DFT results

Crystal  Case  Method  Remark  Result
Si(100)-2×1 surface with one OH and one H per dimer and all OH groups aligned on one side of the row  reaction O-H* + BCl3 → O-BCl2* + HCl (first ligand exchange), cell area 1.18 nm²  r2SCAN+rVV10  this method missed its lab check on barriers  activation energy from the adsorbed state 0.98 eV; TS energy relative to isolated reactants -0.07 eV; reverse activation energy relative to the adsorbed products 0.85 eV; overall barrier height including desorption, max(Ej − Ei) over all states i and later states j 0.98 eV
single-silanol-terminated (101) surface of α-cristobalite SiO₂ with a hydroxyl density of 4.9 nm⁻²  etch step (*O)3SiCl + HF(g) → (*O)2SiClF + *OH (HF breaking the Si-O back bond), cell area 1.63 nm²  RPBE//r2SCAN+rVV10  r2SCAN+rVV10 missed its lab check on barriers  activation energy from the adsorbed state 1.68 eV; TS energy relative to isolated reactants 1.34 eV; activation energy of the reverse reaction 0.07 eV
OH-terminated amorphous Al₂O₃ (7.2 OH nm⁻²)  reaction B2H6 → B2H6* (in which its B-H bond parts), surface cell area 1.11 nm²  HSE06-D3(BJ)//r2SCAN+rVV10  r2SCAN+rVV10 missed its lab check on barriers; includes a surface proton's move; one patch of a glass that a learned potential made; the slab has a lower form  activation barrier from the adsorbed state 0.47 eV
NH₂/NH-terminated β-Si₃N₄(0001) (6.0 and 6.0 nm⁻², respectively)  reaction N-SiH2I* + NH2 → N-SiHI* + NH3 (hydrogen abstraction by a radical; following N-H* + SiH2I2 → N-SiH2I* + HI; the grafted Si is bonded to one NH of the surface), cell area 1.50 nm²  HSE06-D3(BJ)//r2SCAN+rVV10  not checked against measurements  activation energy from the adsorbed state 0.09 eV; TS energy relative to isolated reactants -0.15 eV; reverse activation energy relative to the adsorbed products 1.18 eV; overall barrier height including desorption, max(Ej − Ei) over all states i and later states j 0.32 eV
otherwise H-terminated Si(001)-(2×1)  reaction NH3(g) → NH2* + H* (dissociative adsorption) at the two atoms of one dimer (bare Ge and bare Ge), 2.36 nm² supercell  ωB97M-V//r2SCAN+rVV10 with a CCSD(T) cluster correction  r2SCAN+rVV10 missed its lab check on barriers  activation energy from the adsorbed state 1.31 eV; ETS relative to separated reactants 0.17 eV; reverse reaction barrier 1.45 eV